tetragonal Zr2Fe (101) in #140, 8.3 Å film by WC (remark: doubtful: it includes the strain energy of another functional's geometry) => specific surface energy 2.14 J m-2
monoclinic HfVTi2Si8 in #8 by revPBE (remark: doubtful: it includes the strain energy of another functional's geometry) => mixing energy relative to HfTiSi4 and VTiSi4 in the C2/m structure 9.251 meV per atom
zinc-blende gallium mononitride in #216 by GFN1-xTB (tight binding) => bulk elastic modulus 98 GPa [measured: GaN (wurtzite, P63mc): bulk modulus 187 GPa (bulk material, high-pressure X-ray diffraction)]
triclinic Cs2Zn2B2AsP3O16 in #1 by MACE-MPA-0 (machine-learned potential) => bulk elastic modulus 25 GPa
monoclinic Ga2AsP (010) in #8, 11.7 Å film by HSE06@PBE => electron affinity 3.67 eV
tetragonal BaLiAgGeSe4 in #82 by r2SCAN+D3(BJ)-ATM => arithmetic mean of the Voigt and Reuss shear moduli 17.95 GPa, isotropic Young's modulus in the Voigt–Reuss–Hill (VRH) scheme 46.91 GPa, highest phonon frequency at q = 0 for the cell used in the calculation 326.3 cm⁻¹, mixing energy relative to BaAg2GeSe4 and BaLi2GeSe4 in the I222 structure 2.002 meV per atom, Poisson's ratio (Voigt–Reuss–Hill average) 0.307, longitudinal acoustic velocity (polycrystalline average) 3.538 km/s
ThSb in Fm-3m by r2SCAN+rVV10 => enthalpy of formation -1.09 eV atom⁻¹
Zn5S2Se2Te in I-4m2 by AM05 => lowest q = 0 optical phonon frequency ν_opt (minus sign if imaginary) 41.20 cm⁻¹